PbSi<sub>3</sub>C<sub>4</sub> [Pmm2, No. 25] by PBE+D3(BJ) => minimum optical phonon frequency ω<sub>min</sub> at the Γ point (imaginary modes negative) 133.8 cm^-1
intermetallic PtCu<sub>2</sub> [P-3m1, No. 164] by PBE (remark: without LO-TO splitting) => highest-frequency Γ mode without LO–TO splitting 233 cm^-1
Si2GeSn [P3m1], -0.8% uniaxial strain along [11-20] by PBE => DOS within ~0.2 eV of E<sub>F</sub> 0.052 states/eV per atom, ΔE vs. the undeformed cell 0.566 meV atom⁻¹, uniaxial stress σ (positive in tension) -0.872 GPa
intermetallic CaGa<sub>5</sub> [F-43m, No. 216], at 0.5 GPa by PBE => total density of states (TDOS) at E<sub>F</sub> 0.596 states/eV per atom
PtNiSi<sub>2</sub> (platinum nickel silicide) [Pmn2<sub>1</sub>, No. 31], -3% uniaxial strain along [010] by optB88-vdW => DOS within ~0.2 eV of E<sub>F</sub> 0.294 states/eV per atom
Ce<sub>2</sub>NiSi<sub>3</sub> (cerium nickel silicide) [P-6m2, No. 187], -1.5% uniaxial strain along [11-20] by SevenNet-l3i5 (machine-learned potential) => volume 19 Å^3/atom
B<sub>2</sub>NP [P-6m2, No. 187] by LDA => volume 12 Å^3/atom
PbSnSSe [Amm2], -3% uniaxial strain along [100] by HSE06@PBE => calculated E<sub>g</sub>^dir 1.045 eV